DFT results

An O atom (bonded to 2 In, 1 Ga and 1 Zn; 3.76 Å from the defect) at interstitial H (charge -1; as a hydroxyl; nearest metals Zn at 2.3 Å, Ga at 2.3 Å, In at 2.5 Å, Ga at 2.8 Å and In at 2.8 Å) in InGaZnO$_4$ quenched into the amorphous state at 3 K ps⁻¹ was studied in DFT (r2SCAN) (remark: such values missed their lab check; a learned potential made the glass; it may ionize in a larger cell; metals trap two of the electrons, and in HSE06 such forms are almost never as stable as charge +1), where its quadrupole coupling C_Q of ¹⁷O equals 1.73 MHz and its field-gradient asymmetry η equals 0.66.